Computed values

Compound & Space group & Theory & Remark & Result \\
\hline
monoclinic Cu2S3Si & - & r²SCAN & signs depend on the cell's orientation & piezoelectric stress coefficient (e11) -0.14 C/m²; piezoelectric stress coefficient (e12) -0.04 C/m²; piezoelectric stress coefficient (e13) 0.03 C/m²; piezoelectric stress coefficient (e15) 0.04 C/m²; piezoelectric stress coefficient (e24) -0.03 C/m²; piezoelectric stress coefficient (e26) -0.03 C/m² \\
Zn2(SeO4)(TeO3) & P21 & r²SCAN & signs depend on the cell's orientation & piezoelectric stress coefficient (e34) -0.01 C/m²; piezoelectric stress coefficient (e36) -0.04 C/m² \\